First-principles data

Q: What does r2SCAN+rVV10 give for a Cl atom (in Cl4Ta; bonded to Ta, and to 2 Ta of the surface; one of 2 alike) of the adsorbed product of the step TaCl5 → TaCl4* + Cl* on pristine Ta(110) (adsorbed at an areal density of 0.81/nm²) (remark: the product may have lower forms)?
A: The chlorine–tantalum bond length is 2.51 angstrom, the shortest Cl–Ta bond length to the surface is 2.64 angstrom, the Cl-Ta bond length to surface (max) is 2.73 angstrom and the height relative to the topmost heavy atom of the surface before adsorption is 2.4 angstrom.